According to PBEsol, BaCaBiBr [R-3m] (keeping the BaCaSbBr lattice) has a Debye temperature from elastic constants of 159.8 K.
At the PBEsol level, Zn$_3$PbHg$_2$S$_6$ [P1] (keeping the Zn$_3$CdHg$_2$S$_6$ lattice) shows a Debye temperature from elastic constants of 162.9 K.
At the r²SCAN level, Cu$_2$CdPbS$_3$Te [Cm] shows a Debye temperature from elastic constants of 209.8 K.
According to r²SCAN, Ni3AgCu2Al2 [Pmmm] has a Debye temperature from elastic constants of 436.8 K.